Simulation summary

formula & symmetry & case & functional & offset of occupied surface levels above the VB edge [eV] & lowest empty surface level below the bottom of the conduction band [eV] & direction-averaged surface stress (tensile positive) [N/m] \\
\hline
baria (BaO) & P6$_3$/mmc & (10$\bar{1}$0) face, outermost layer BaO, subsurface BaO & r2SCAN+rVV10 & 0.17 & 0.22 & 1.2 \\
C6H8CdN10O4 & C2/c & (11-1) surface, ending in H (out of NH) over H (out of CH), N (out of ON), Cd, O (out of ON), C (out of CH), CO, N (out of NH) and NH2 & r2SCAN+rVV10 & 0.39 & 0.40 & -0.1 \\